First-principles data

With RPBE, we obtain for Si diffusion in fcc Cu along the Σ3 (111) symmetric tilt grain boundary with tilt axis [1-10] (remark: the same calculation in r2SCAN missed its lab check) a ΔE_sub of Si relative to the most stable Si state there of 0.00 eV and a substitutional silicon–copper vacancy pair energy relative to the most stable silicon state there of 0.91 eV.